compound  functional  remark  result
glassy 53.8B2O3–46.2SiO2 (mol%)  DFT-r2SCAN  a learned potential made the glass  static dielectric constant 3.44
glassy 75ZrO2–12.5Lu2O3–6.9Y2O3–5.6La2O3 (mol%)  r²SCAN+rVV10  a learned potential made the glass  density 6.258 g/cm³; Young's modulus 123 GPa; mean coordination of the cations 6.40; mean bond length 2.204 Å; formation energy -3.72 eV/atom